Computed values

Task: estimate the DFT (PBEsol) result for VGeSn (space group Fdd2).
Answer: DOS within ~0.2 eV of EF 0.677 states/eV per atom, spin polarization around the Fermi energy 31.65 % and highest spin magnetic moment among all atomic sites 0.601 μB

Q: What does DFT (PBEsol) give for a wurtzite-derived zinc silicon nitride(010) slab (12.5 Å film)?
A: The valence band maximum below the vacuum level is 6.09 eV.

Task: estimate the MACE-MPA-0 (machine-learned potential) result for ordered Mg0.4Zn0.6O (space group Cm).
Answer: volume per atom 12.3 Å3/atom

Task: estimate the DFT (PBE) result for the Sb_Zr defect (site 1 of 4) in ZrSiC2 (space group R3m) (25% Sb) (remark: doubtful).
Answer: net spin magnetic moment per cell 0.152 μB and highest spin magnetic moment among all atomic sites 0.086 μB

Task: estimate the DFT (PBE) result for a neutral O vacancy in Li2CuO2 (space group Immm) (25-atom cell).
Answer: avg. 1NN radial relaxation around the defect (+ outward, − inward) 0.059 Å and maximum atomic displacement in the host lattice 0.227 Å

Task: estimate the PBE+D3(BJ) result for the Se_S^× defect (next to 3 Ti) in TiMoS2Se2 (space group P3m1) (24-atom cell).
Answer: DOS within ~0.4 eV of EF 0.268 states/eV per atom

Task: estimate the DFT (PBE) result for a Sc5InN6(100) slab (space group C2/m) (14.4 Å film).
Answer: E_surf 2.59 J/m2

Q: What does PET-MAD-S 1.6 (machine-learned potential) give for TiMoN (space group I-4m2)?
A: The B0 is 237 GPa.